[r2SCAN+rVV10 and r2SCAN] MoO3 [Pc]: centre wavenumber of the strongest Raman band = 796 cm-1, integrated intensity of the strongest Raman line as a percentage of the total = 16, Raman efficiency of the strongest peak = 2900 ×10⁻⁹ per cm per sr, summed Raman efficiency ΣS_i (all peaks) = 18000 ×10⁻⁹ per cm per sr, Tr(ε_∞)/3 = 5.48; vs expt.: MoO3 (Pnma): electronic permittivity = 5.7
[r2SCAN+rVV10 and r2SCAN] Al2SbP [I-42d]: centre wavenumber of the strongest Raman band = 324 cm-1, integrated intensity of the strongest Raman line as a percentage of the total = 61, Raman efficiency of the strongest peak = 2800 ×10⁻⁹ per cm per sr, summed Raman efficiency ΣS_i (all peaks) = 4600 ×10⁻⁹ per cm per sr, Tr(ε_∞)/3 = 9.05
[r2SCAN+rVV10 and r2SCAN] SiP2S6 [R3]: centre wavenumber of the strongest Raman band = 384 cm-1, integrated intensity of the strongest Raman line as a percentage of the total = 48, Raman efficiency of the strongest peak = 2900 ×10⁻⁹ per cm per sr, summed Raman efficiency ΣS_i (all peaks) = 6100 ×10⁻⁹ per cm per sr, Tr(ε_∞)/3 = 6.49
[r2SCAN] FPSrZn [P4/nmm]: centre wavenumber of the strongest Raman band = 234 cm-1, integrated intensity of the strongest Raman line as a percentage of the total = 28, Raman efficiency of the strongest peak = 200 ×10⁻⁹ per cm per sr, summed Raman efficiency ΣS_i (all peaks) = 730 ×10⁻⁹ per cm per sr, Tr(ε_∞)/3 = 6.24
[r2SCAN+rVV10 and r2SCAN] Ag2S2SeTe [Cc]: centre wavenumber of the strongest Raman band = 334 cm-1, integrated intensity of the strongest Raman line as a percentage of the total = 26, Raman efficiency of the strongest peak = 26000 ×10⁻⁹ per cm per sr, summed Raman efficiency ΣS_i (all peaks) = 100000 ×10⁻⁹ per cm per sr, Tr(ε_∞)/3 = 9.76
[r2SCAN] K6MgO4 [P63mc]: centre wavenumber of the strongest Raman band = 149 cm-1, integrated intensity of the strongest Raman line as a percentage of the total = 34, Raman efficiency of the strongest peak = 54 ×10⁻⁹ per cm per sr, summed Raman efficiency ΣS_i (all peaks) = 160 ×10⁻⁹ per cm per sr, Tr(ε_∞)/3 = 2.93
[r2SCAN] BiCu2O2S2Y [P4mm]: centre wavenumber of the strongest Raman band = 88 cm-1, integrated intensity of the strongest Raman line as a percentage of the total = 29, Raman efficiency of the strongest peak = 2900 ×10⁻⁹ per cm per sr, summed Raman efficiency ΣS_i (all peaks) = 10000 ×10⁻⁹ per cm per sr, Tr(ε_∞)/3 = 8.40